Simulation summary

Within r2SCAN+rVV10, IrNaRbCl6 in P312 is found to have an effective mass of electrons of 14.00 m₀.
ScAc2TmS6 in P21/c was studied in DFT (r2SCAN), where its effective mass of electrons equals 1.10 m₀.